Computed values

sapphire (Al2O3), Al-site Zn, charge +1, spin 1, about C3 symmetry, nucleus: O with 4 Al at 1.87 to 1.99 Å, 2.63 Å from the atom with the most spin, mean of 3 alike
functional: HSE06
principal component of A(¹⁷O) with the smallest absolute value: 1.53 MHz
oxygen-17 hyperfine interaction tensor eigenvalue with the middle absolute value: 1.59 MHz
¹⁷O A-tensor eigenvalue of largest magnitude: -12.8 MHz
core-polarisation term of the isotropic ¹⁷O HFCC: 3.95 MHz

low quartz (SiO2), complex of O-site C and Si-site Ga, charge 0, spin 1/2, about C1 symmetry, nucleus: O with 2 Si at 1.60 to 1.61 Å, 2.86 Å from the atom with the most spin
functional: HSE06
principal component of A(¹⁷O) with the smallest absolute value: -8.14 MHz
oxygen-17 hyperfine interaction tensor eigenvalue with the middle absolute value: -8.30 MHz
¹⁷O A-tensor eigenvalue of largest magnitude: -14.7 MHz
core-polarisation term of the isotropic ¹⁷O HFCC: 1.36 MHz

sinoite (Si2N2O), interstitial H, charge 0, spin 1/2, about Cs symmetry, nucleus: O with 2 Si at 1.62 Å, 2.34 Å from the atom with the most spin
functional: HSE06
remark: this charge is never the stable one
principal component of A(¹⁷O) with the smallest absolute value: -17.1 MHz
oxygen-17 hyperfine interaction tensor eigenvalue with the middle absolute value: -17.1 MHz
¹⁷O A-tensor eigenvalue of largest magnitude: -33.0 MHz
core-polarisation term of the isotropic ¹⁷O HFCC: 3.75 MHz

beta-Ga2O3 (space group C2/m), complex of O-site N and O-site N, charge -1, spin 1/2, on the O site with 3 Ga at a mean 1.87 Å and the O site with 3 Ga at a mean 1.87 Å, about C2h symmetry, nucleus: O with 3 Ga at 1.82 to 1.94 Å, 3.07 Å from the atom with the most spin, mean of 4 alike
functional: HSE06
remark: this charge is never the stable one
principal component of A(¹⁷O) with the smallest absolute value: 0.97 MHz
oxygen-17 hyperfine interaction tensor eigenvalue with the middle absolute value: 1.05 MHz
¹⁷O A-tensor eigenvalue of largest magnitude: 1.32 MHz
core-polarisation term of the isotropic ¹⁷O HFCC: -0.07 MHz